| Formula | Space group | Method | Bulk modulus K [GPa] |
|---|---|---|---|
| In3P2As | I4/mmm | PET-MAD-S 1.6 (machine-learned potential) | 72 |